Relaxed structures from a DFT study of these cases:
- cleavage on the (210) plane of ZrC (Fm-3m)
- the (210) surface of ZrC (Fm-3m)

They can include metastable forms, forms that only their symmetry keeps from distorting, and reference structures, such as a clean host or a free molecule. Many lattices were held, and may come from another functional. Learned potentials proposed many of the starting structures, and made any amorphous part.

A slab (15 C and 15 Zr atoms), relaxed in r2SCAN with the first 8 atoms held:
30
Lattice="4.7121 0 0 2.356 5.2682 0 0 0 28.3" pbc="T T F"
Zr 2.356 4.215 12.572
C 4.712 4.215 12.572
Zr 2.356 1.054 13.626
C 4.712 1.054 13.626
C 2.356 3.161 14.679
Zr 4.712 3.161 14.679
Zr 0 0 15.733
C 2.356 0 15.733
Zr 2.356 2.264 6.384
C 2.356 4.128 7.269
Zr 4.712 4.182 7.459
C 2.356 1.039 8.192
Zr 4.712 0.999 8.404
C 4.712 3.172 9.386
Zr 2.356 3.146 9.474
C 4.712 0.006 10.418
Zr 4.712 5.253 10.514
C 2.356 2.103 11.491
Zr 4.712 2.097 11.531
Zr 2.356 2.11 16.793
C 4.712 2.098 16.8
C 2.356 4.214 17.804
Zr 4.712 4.213 17.81
C 2.356 1.008 18.913
Zr 4.712 1.051 18.944
C 4.712 3.202 19.869
Zr 2.356 3.136 19.952
C 2.356 5.112 20.905
Zr 4.712 5.18 20.933
C 2.356 1.83 21.798

A slab (15 C and 15 Zr atoms), relaxed in r2SCAN with the first 8 atoms held:
30
Lattice="4.7121 0 0 2.356 5.2682 0 0 0 28.3" pbc="T T F"
Zr 2.355 4.215 12.572
C 4.711 4.215 12.572
Zr 2.355 1.054 13.626
C 4.711 1.054 13.626
C 2.355 3.161 14.679
Zr 4.711 3.161 14.679
C 2.355 0 15.733
Zr 4.711 0 15.733
Zr 2.355 2.277 6.381
C 2.355 4.136 7.272
Zr 4.711 4.184 7.461
C 2.355 1.042 8.19
Zr 4.711 1.003 8.408
C 4.711 3.178 9.388
Zr 2.355 3.144 9.478
C 4.711 0.007 10.415
Zr 4.711 5.252 10.521
C 2.355 2.104 11.491
Zr 4.711 2.094 11.537
Zr 2.355 2.137 16.779
C 4.711 2.141 16.828
Zr 4.711 4.274 17.726
C 2.355 4.191 17.908
Zr 4.711 1.008 18.785
C 2.355 1.067 18.968
Zr 2.355 3.245 19.942
C 4.711 2.928 20.661
Zr 4.711 5.169 20.857
C 4.711 0.237 21.054
C 4.711 1.61 21.085

A slab (15 C and 15 Zr atoms), relaxed in r2SCAN with the first 6 atoms held:
30
Lattice="4.7121 0 0 2.356 5.2682 0 0 0 27.3" pbc="T T F"
Zr 2.355 4.215 12.572
C 4.711 4.215 12.572
Zr 2.355 1.054 13.626
C 4.711 1.054 13.626
C 2.355 3.161 14.679
Zr 4.711 3.161 14.679
Zr 2.355 2.245 6.367
C 4.711 2.251 6.358
C 2.355 4.111 7.351
Zr 4.711 4.145 7.416
C 2.355 1.05 8.233
Zr 4.711 1.027 8.267
C 4.711 3.174 9.414
Zr 2.355 3.168 9.459
C 2.355 5.26 10.455
Zr 4.711 5.266 10.482
C 2.355 2.092 11.499
Zr 4.711 2.092 11.506
Zr 4.711 0.016 15.745
C 2.355 0.016 15.753
Zr 2.355 2.111 16.77
C 4.711 2.116 16.797
C 2.355 4.203 17.838
Zr 4.711 4.208 17.792
C 2.355 1.058 19.019
Zr 4.711 1.081 18.984
Zr 2.355 3.232 19.836
C 4.711 3.265 19.901
C 2.355 5.125 20.894
Zr 4.711 5.131 20.885

A slab (30 C and 30 Zr atoms), relaxed in r2SCAN with the first 12 atoms held:
60
Lattice="4.7121 0 0 0 10.5365 0 0 0 27.3" pbc="T T F"
C 0 4.215 12.572
Zr 2.356 4.215 12.572
Zr 0 9.483 12.572
C 2.356 9.483 12.572
C 0 1.054 13.626
Zr 2.356 1.054 13.626
Zr 0 6.322 13.626
C 2.356 6.322 13.626
Zr 0 3.161 14.679
C 2.356 3.161 14.679
C 0 8.429 14.679
Zr 2.356 8.429 14.679
Zr 2.356 2.245 6.367
C 0 2.25 6.358
Zr 0 7.514 6.367
C 2.356 7.518 6.358
Zr 0 4.143 7.415
C 2.356 4.11 7.351
C 0 9.379 7.351
Zr 2.356 9.412 7.415
C 2.356 1.049 8.232
C 0 6.318 8.232
Zr 0 1.026 8.267
Zr 2.356 6.294 8.267
C 0 3.173 9.414
C 2.356 8.442 9.414
Zr 2.356 3.168 9.459
Zr 0 8.436 9.459
Zr 0 5.265 10.482
C 2.356 5.26 10.455
C 0 10.529 10.455
Zr 2.356 10.533 10.482
Zr 0 2.092 11.506
C 2.356 2.092 11.499
C 0 7.36 11.499
Zr 2.356 7.361 11.506
Zr 0 0.015 15.745
Zr 2.356 5.283 15.745
C 2.356 0.016 15.752
C 0 5.284 15.752
C 0 2.115 16.796
Zr 2.356 2.11 16.769
Zr 0 7.379 16.769
C 2.356 7.383 16.796
Zr 0 4.208 17.792
C 2.356 4.202 17.837
C 0 9.47 17.837
Zr 2.356 9.476 17.792
Zr 0 1.082 18.984
C 2.356 1.058 19.019
C 0 6.326 19.019
Zr 2.356 6.35 18.984
Zr 2.356 3.232 19.836
Zr 0 8.5 19.836
C 0 3.265 19.9
C 2.356 8.533 19.9
Zr 0 5.13 20.884
C 2.356 5.125 20.893
C 0 10.394 20.893
Zr 2.356 10.398 20.884

A slab (30 C and 30 Zr atoms), relaxed in r2SCAN with the first 12 atoms held:
60
Lattice="4.7121 0 0 0 10.5365 0 0 0 29.4" pbc="T T F"
Zr 2.355 1.053 13.625
C 4.711 1.053 13.625
C 2.355 6.321 13.625
Zr 4.711 6.321 13.625
C 2.355 3.16 14.678
Zr 4.711 3.16 14.678
Zr 2.355 8.429 14.678
C 4.711 8.429 14.678
C 2.355 -0.001 15.732
Zr 4.711 -0.001 15.732
Zr 2.355 5.268 15.732
C 4.711 5.268 15.732
C 2.355 7.548 6.421
Zr 4.711 7.54 6.417
C 4.711 9.52 7.32
Zr 2.355 9.536 7.397
C 4.711 6.467 8.286
C 2.355 1.054 8.426
Zr 2.355 6.485 8.358
Zr 4.711 1.024 8.471
C 4.711 3.083 9.442
C 2.355 8.447 9.417
Zr 2.355 3.062 9.497
Zr 4.711 8.457 9.48
C 2.355 5.243 10.345
Zr 4.711 5.237 10.35
C 4.711 0.002 10.466
Zr 2.355 10.527 10.509
C 2.355 2.127 11.515
Zr 2.355 7.367 11.527
C 4.711 7.375 11.508
Zr 4.711 2.12 11.554
Zr 2.355 4.224 12.582
C 4.711 4.224 12.567
C 2.355 9.479 12.574
Zr 4.711 9.479 12.594
Zr 2.355 2.096 16.775
C 4.711 2.096 16.79
C 2.355 7.379 16.782
Zr 4.711 7.378 16.763
C 2.355 4.193 17.842
Zr 4.711 4.2 17.802
Zr 2.355 9.49 17.829
C 4.711 9.483 17.849
Zr 2.355 6.33 18.848
C 4.711 6.319 18.89
C 2.355 1.078 19.012
Zr 4.711 1.083 19.007
C 4.711 3.238 19.915
Zr 2.355 3.258 19.859
C 2.355 8.41 19.94
Zr 4.711 8.4 19.877
C 2.355 5.267 20.931
Zr 4.711 5.297 20.885
Zr 2.355 10.372 20.999
C 4.711 10.391 21.07
Zr 2.355 7.321 21.96
C 4.711 7.337 22.037
C 2.355 9.309 22.936
Zr 4.711 9.317 22.94

A slab (30 C and 30 Zr atoms), relaxed in r2SCAN with the first 16 atoms held:
60
Lattice="2.356 5.2682 0 -7.0681 5.2682 0 0 0 28.3" pbc="T T F"
C -4.712 4.215 12.572
Zr -2.356 4.215 12.572
C 0 4.215 12.572
Zr -4.712 9.483 12.572
C 0 1.054 13.626
Zr -4.712 6.322 13.626
C -2.356 6.322 13.626
Zr 0 6.322 13.626
C -2.356 3.161 14.679
Zr 0 3.161 14.679
C -4.712 8.429 14.679
Zr -2.356 8.429 14.679
Zr 0 0 15.733
C -4.712 5.268 15.733
Zr -2.356 5.268 15.733
C 0 5.268 15.733
Zr -2.547 2.229 6.349
Zr -4.526 7.521 6.347
C -2.36 7.543 6.38
C -2.352 4.088 7.293
C -4.711 9.416 7.286
Zr -0.011 4.181 7.444
Zr -4.704 4.189 7.476
C -0.007 6.268 8.191
C -4.714 6.362 8.203
Zr 0.004 0.989 8.389
Zr -2.362 6.299 8.356
C -0.005 3.169 9.362
C -2.354 8.441 9.417
Zr -2.355 3.165 9.47
Zr -4.716 8.415 9.465
C -0.001 0.018 10.403
C -2.356 5.262 10.444
Zr -4.703 5.255 10.52
Zr -0.011 5.261 10.512
C -2.355 2.097 11.493
Zr -0.002 2.096 11.537
C -4.714 7.376 11.493
Zr -2.356 7.364 11.534
Zr -2.35 2.102 16.739
Zr -4.716 7.376 16.737
C -0.003 2.099 16.807
C -2.354 7.351 16.835
Zr -4.711 4.218 17.789
Zr 0.002 4.203 17.781
C -4.714 9.46 17.834
C -2.351 4.206 17.892
Zr -0.007 1.069 18.911
Zr -2.357 6.389 18.882
C -4.716 6.287 19.019
C 0.001 6.329 19.043
Zr -2.347 3.189 19.805
Zr -4.716 8.45 19.795
C 0.014 3.254 19.915
C -2.341 8.506 19.914
Zr -4.893 5.132 20.904
Zr 0.148 5.11 20.889
C -4.737 10.359 20.885
C -2.275 5.076 21.206
C -2.928 5.821 21.996
